According to HSE06, V_Ge near the fully strained Si₀.₅Ge₀.₅/Si(001) heterointerface (Si₀.₅Ge₀.₅ side of interface 1, d = 3.5 Å, NN = 2 Ge + 2 Si) (remark: one site in one model; this method missed its lab check; includes rebonding) has a vertical charge transition level above the Si₀.₅Ge₀.₅ VBM (charge -1 → -2) of 0.70 eV, a relaxation energy after the vertical transition from charge -1 to -2 of 0.29 eV, a vertical charge transition level above the Si₀.₅Ge₀.₅ VBM (charge -2 → -1) of 0.23 eV, a relaxation energy after the vertical transition from charge -2 to -1 of 0.19 eV and a total mass-weighted displacement, -1/-2 of 7.7 amu^½ Å.
At the HSE06 level, a vacant O site near the interface of SiO₂ on the (001) surface of Si₀.₅Ge₀.₅ strained to Si (0.7 Å from interface 2 in a-SiO₂, coordinated by 2 Si) (remark: one site in one model; one charge is only metastable; includes a wider rearrangement of the stack; the carrier is trapped on other atoms nearby; not converged with the cell's size; this method missed its lab check) shows a vertical charge transition level above the Si₀.₅Ge₀.₅ VBM (charge -2 → -1) of 0.77 eV, a relaxation energy after the vertical transition from charge -2 to -1 of 0.17 eV and a total mass-weighted displacement, -1/-2 of 3.2 amu^½ Å.
At the HSE06 level, a Si dangling bond (backed by one Ge, one O and one Si) near the interface of HfO2/SiO2 on Si0.5Ge0.5(001) strained to Si (0.6 Å into the Si0.5Ge0.5 from interface 1, the upper (001) face of Si0.5Ge0.5 against SiO2) (remark: one site in one model; one charge is only metastable; this method failed its lab check on Si and SiC) shows a vertical charge transition level above the Si₀.₅Ge₀.₅ VBM (charge 0 → -1) of 1.16 eV, a relaxation energy after the vertical transition from charge 0 to -1 of 0.33 eV, a vertical charge transition level above the Si₀.₅Ge₀.₅ VBM (charge -1 → 0) of 0.35 eV, a relaxation energy after the vertical transition from charge -1 to 0 of 0.48 eV and a total mass-weighted displacement, 0/-1 of 2.9 amu^½ Å.